hydroxylated wurtzite ZnO(0001), with 5.6 bridging OH per nm², N atom (bonded to 3 Si, and to Zn of the surface) of intact adsorbed trisilylamine, coverage 0.92 per nm² / PBEsol ΔSCF on r²SCAN+rVV10 geometries (remark: its lab check passed, but had no case like this; the slab has an unscreened polarization field; the slab's own field lowers the top's lines by roughly 0.2 eV against the substrate's; at best metastable, as a reacted form is lower; a bond of the surface opens) / core-level N 1s binding energy (from the vacuum level of the adsorbate-free surface, calibrated to one measured line): 401.26 eV
clean (001) face of TiSi2 in the C54 structure, N atom (in C9H24N3Ti; bonded to 2 C and Ti; one of 2 alike) of reacted Ti(NEtMe)4 (split into C9H24N3Ti (on Si and Ti) and C3H8N (on Ti)), coverage 0.64 per nm² / r²SCAN ΔSCF on r²SCAN+rVV10 geometries (remark: its lab check passed, but had no case like this; the thin slab distorts; the surface is metastable, as it has a lower form; other products may be lower) / core-level N 1s binding energy (from the Fermi level, calibrated to one measured line): 397.83 eV
aminated monoclinic HfO2(001), with 3.8 bridging NH2 and 3.8 bridging OH per nm², N atom (in C8H25N4Sn; bonded to 2 C and Sn, and to Hf of the surface) of reacted Sn(NMe2)4 (turned into C8H25N4Sn (with H from the slab, on Hf and N)), coverage 0.95 per nm² / HSE06 ΔSCF on r²SCAN+rVV10 geometries (remark: its lab check passed, but had no case like this; the surface is metastable, as it has a lower form; other products may be lower) / core-level N 1s binding energy (from the vacuum level of the adsorbate-free surface, calibrated to one measured line): 402.47 eV
θ-TaN(0001), with a full layer of NH in the places of the next N, surface N atom (bonded to H and 3 Ta, and to Ta of the adsorbate; 0.1 Å above the adsorbate-free surface's top heavy atom; one of 2 alike) beside the adsorbed product of the step N-TaCl4* + H → N-TaCl3* + HCl (earlier: TaCl5 binds at N-H and loses Cl as HCl), coverage 1.12 per nm² / PBEsol ΔSCF on r²SCAN+rVV10 geometries (remark: its lab check passed, but had no case like this; an idealized termination; the program warned about the relaxation's electronic state; the slab is probably too thin, so it may be 0.4 eV off; the product may have lower forms) / core-level N 1s binding energy (from the Fermi level, calibrated to one measured line): 397.68 eV / core-level N 1s binding-energy shift (relative to the substrate's own line): -0.54 eV
hydroxylated α-Al2O3(0001) (15.3 bridging OH/nm²), N atom (in a molecule with no bond to the surface; bonded to H, C and Si; donating an H bond to O) of intact adsorbed SiH2(NHtBu)2, coverage 0.73 per nm² / r²SCAN ΔSCF on r²SCAN+rVV10 geometries (remark: its lab check passed, but had no case like this) / core-level N 1s binding energy (from the vacuum level of the adsorbate-free surface, calibrated to one measured line): 402.44 eV
bare AlN(10-10), surface N atom (bonded to 3 Al, and to C of the adsorbate; level with the adsorbate-free surface's top heavy atom) beside reacted W(CO)6 (split into C6O5W (on Al and N) and O (on Al)), coverage 1.08 per nm² / HSE06 ΔSCF on r²SCAN+rVV10 geometries (remark: its lab check passed, but had no case like this; other products may be lower) / core-level N 1s binding energy (from the vacuum level of the adsorbate-free surface, calibrated to one measured line): 402.69 eV / core-level N 1s binding-energy shift (relative to the substrate's own line): 1.57 eV
adsorbate-free Ge(100) with buckled Ge-Ge dimers in a p(2×2) arrangement, N atom (bonded to 2 C and Hf, and to Ge of the surface; one of 2 alike) of intact adsorbed Hf(NMe2)4, coverage 0.78 per nm² / HSE06 ΔSCF on r²SCAN+rVV10 geometries (remark: its lab check passed, but had no case like this) / core-level N 1s binding energy (from the vacuum level of the adsorbate-free surface, calibrated to one measured line): 403.76 eV
β-Si3N4(0001) termination carrying 6.0 NH2 + 6.0 NH per nm², surface N atom (bonded to 2 H and Si, and to Zr of the adsorbate; 0.1 Å above the adsorbate-free surface's top heavy atom) beside the adsorbed product of the step N-Zr(NEtMe)3* + NH3 → N-Zr(NH2)(NEtMe)2* + HNEtMe (earlier: Zr(NEtMe)4 binds at N-H and loses NEtMe as HNEtMe), coverage 0.67 per nm² / r²SCAN ΔSCF on r²SCAN+rVV10 geometries (remark: its lab check passed, but had no case like this; the product may have lower forms) / core-level N 1s binding energy (from the vacuum level of the adsorbate-free surface, calibrated to one measured line): 402.56 eV / core-level N 1s binding-energy shift (relative to the substrate's own line): 2.14 eV / initial-state part of the N 1s shift (relative to the substrate's own line): 1.40 eV / final-state (screening) part of the N 1s shift (relative to the substrate's own line): 0.74 eV
clean m-ZrO2(-111), N atom (bonded to 2 C and Zr, and to Zr of the surface; one of 3 alike) of intact adsorbed ZrCp(NMe2)3, coverage 0.75 per nm² / r²SCAN ΔSCF on r²SCAN+rVV10 geometries (remark: its lab check passed, but had no case like this) / core-level N 1s binding energy (from the vacuum level of the adsorbate-free surface, calibrated to one measured line): 403.27 eV
bare NiSi (010) substrate (Pnma axes, b < a, c), N atom (bonded to 2 C and Hf) of intact adsorbed HfCp(NMe2)3, coverage 0.44 per nm² / PBEsol ΔSCF on r²SCAN+rVV10 geometries (remark: its lab check passed, but had no case like this; the thin slab distorts; the surface is metastable, as it has a lower form) / core-level N 1s binding energy (from the Fermi level, calibrated to one measured line): 398.28 eV
Pd(111) (clean surface), N atom (bonded to 2 H and C) of intact adsorbed aniline, coverage 0.95 per nm² / PBEsol ΔSCF on r²SCAN+rVV10 geometries (remark: its lab check passed, but had no case like this) / core-level N 1s binding energy (from the Fermi level, calibrated to one measured line): 399.02 eV